Calculated properties

r²SCAN run on Ge diffusion along the Σ5 (310)[001] symmetric tilt grain boundary in fcc Cu (remark: this method missed its lab check) finished: activation energy Q for diffusion parallel to [001], incl. any defect formation = 0.83 eV, activation energy Q for diffusion parallel to [1-30], incl. any defect formation = 1.24 eV, activation energy difference relative to bulk diffusion, along the easiest direction = -0.92 eV, activation energy in the easiest direction minus the bulk value, plus the segregation energy = -1.31 eV